DFT results

When an isolated neutral Cu–Ir atom pair (lowest-lying state found, rV(r)/(Z_1Z_2) in atomic units) is calculated with scalar-relativistic r²SCAN (remark: not checked against measurements), the screening function (0.8 Å apart) is 0.0108 and the screening function (0.9 Å apart) is 0.00719.

We ran PBE0-D3(BJ) on the gas-phase reaction Ge(tBu)Cl3 → GeHCl3 + Me2C=CH2 and found that its magnitude of the transition state's imaginary frequency is 791 cm-1, its C-H distance in the transition state (breaking bond) is 1.790 Å, its Ge-C distance in the transition state (breaking bond) is 2.134 Å and its Ge-H distance in the transition state (forming bond) is 1.647 Å.